revTPSS run on W2MoTeS3Se2, isolated sheet finished: energy of formation = -0.7 eV per atom
LDA+SOC run on WC-type NbN, Ta_{Nb} defect, 25% Ta substitution finished: density of states within about 0.4 eV of the Fermi level = 0.119 states/eV per atom